## slab model of the orthorhombic Pca21 Hf0.5Zr0.5O2 (001) surface (free-standing, 6 cation layers), polar axis c, Hf and Zr in alternate planes, 1×2 cell, with 1 × (F⁻ added on the positive face and O replaced by F on the negative face) per 53 Å² cell
r2SCAN on r2SCAN+rVV10 geometries results
remark: not checked against measurements; includes the effect of the field from its faces' net charge; rough, as the bare film leaves this phase
formation energy per surface charge pair from the bare film and HF, with H2O as byproduct (negative values are favorable): -0.918 eV